Calculated properties

r2SCAN+rVV10 predicts that the (010) facet of BiO2Tl (space group P2/c) has an electron affinity (semilocal DFT) of 3.24 eV and a semilocal IP of 4.49 eV.
Our DFT code (r2SCAN, Freysoldt) predicts that threefold oxygen vacancy next to both dopants in (Nb, Sc) co-doped HfO2 at Δμ(O) = −2 eV has an adiabatic detrapping energy of the first captured electron of 1.98 eV, an effective electron correlation energy U of 0.352 eV and a binding energy of 0.591 eV.
VASP (PBE-D3) predicts that SiO2 with the CHA topology at 270 K and 2 bar (Xe/Kr mixture with 20% Xe, desorption pressure 0.02 bar) has a gravimetric working capacity of 0.558 mmol/g and a fraction released of 24.4 %.
DFT (r2SCAN) gives SrLaAl4 (space group Pmma) a ρ of 3.77 g/cc, an atomization energy per atom of 3.73 eV per atom and a DOS at the Fermi level of 0.436 per eV per atom.